hybrid DFT (HSE06) predicts that SrY4Si3O13 [P63, hexagonal] has an electronic permittivity of 3.26, a refractive index of 1.81, a birefringence of 0.015, a reflectance below the gap of 0.082 and an electronic polarisability of 26.9 Å³ per formula unit.
DFT (r2SCAN) predicts that SrLaMgTaO6 [Pc, monoclinic] has an isochoric specific heat at 298 K of 0.375 J/(g K).
DFT (r2SCAN) predicts that aluminum antimonate (AlSbO4) [I41md, tetragonal] (at 600 K) has a cubic forces at classical thermal displacements percent of harmonic of 16, a four phonon percent of heat carrying phonons scattering of 4 and a tunnelling percent of conductivity of 5.
r2SCAN and PBEsol+U gives hocartite (Ag2FeSnS4) (remark: signs depend on the cell's orientation) a piezoelectric stress coefficient (e14) of 0.19 C/m² and a piezoelectric stress coefficient (e36) of 0.20 C/m².
r2SCAN+rVV10 gives Ba2SiSe4 [P21/m, monoclinic] a vibrational free energy (50 K) of 27 meV/atom, a vibrational free energy (100 K) of 20 meV/atom, a vibrational free energy (200 K) of -6 meV/atom, a vibrational free energy (298 K) of -43 meV/atom, a vibrational free energy (600 K) of -199 meV/atom and a vibrational free energy (1000 K) of -465 meV/atom.
r2SCAN+rVV10 and r2SCAN gives POF [P21, monoclinic] a largest longitudinal e of 0.14 C/m², a largest longitudinal d of 12.0 pC/N, a largest shear d of 25.8 pC/N, a size of hydrostatic d of 0.4 pC/N, a largest longitudinal g of 285 mV m/N and a largest thickness coupling k2 of 2.5 %.
r2SCAN+rVV10 and r2SCAN predicts that Ba2ZnP2 [Cmc21, orthorhombic] has a mean electronic permittivity of 8.76.
DFT (r2SCAN) predicts that aluminum fluoride (AlF3) [Im-3, cubic] has a rms displacement along one axis at 0 K (Al) of 0.042 Å and a rms displacement along one axis at 0 K (F) of 0.058 Å.
r2SCAN+rVV10 and r2SCAN predicts that Sr2ZnSbAs [Cmc21, orthorhombic] (remark: signs depend on the cell's orientation) has a piezoelectric stress coefficient (e15) of -0.04 C/m², a piezoelectric stress coefficient (e24) of -0.47 C/m², a piezoelectric stress coefficient (e31) of 0.00 C/m², a piezoelectric stress coefficient (e32) of -0.63 C/m² and a piezoelectric stress coefficient (e33) of 0.55 C/m².
r2SCAN+U and HSE06 predicts that Mg2InMoO6 [P1] (remark: signs depend on the cell's orientation) has a piezoelectric strain coefficient (d21) of -3.8 pC/N, a piezoelectric strain coefficient (d22) of 3.1 pC/N, a piezoelectric strain coefficient (d23) of -0.3 pC/N, a piezoelectric strain coefficient (d24) of 6.9 pC/N, a piezoelectric strain coefficient (d25) of -4.3 pC/N and a piezoelectric strain coefficient (d26) of 5.8 pC/N.
DFT (r2SCAN) gives Mg2ScNbO6 [R3] a spontaneous polarisation of 87.9 μC/cm², a switching barrier upper bound of 81.1 meV/atom, a polar well depth upper bound of 51.4 meV/atom, an ideal switching field upper bound of 50.0 MV/cm and a non-polar reference's energy above the crystal of 51.4 meV/atom.
DFT (r2SCAN) predicts that Cu2SiSe3 [Cc] has a Frohlich mass (hole) of 0.60 m_e and a Frohlich mass (electron) of 0.13 m_e.